compound, space group, functional, result
Sn2BaTl2S4, C2/m, r2SCAN+rVV10 shifted to the HSE06 gap, long-wavelength index of refraction 3.15; electronic dielectric constant 9.94; RI at 589 nm 3.19; static electronic birefringence 0.586; refractive-index anisotropy at 589 nm 1.099; direct absorption onset at α = 1 μm⁻¹ 0.86 eV
TiULaO6, P-31c, r2SCAN+U shifted to the HSE06 gap, long-wavelength index of refraction 2.08; electronic dielectric constant 4.33; RI at 589 nm 2.14; static electronic birefringence 0.150; refractive-index anisotropy at 589 nm 0.167; Abbe's number 27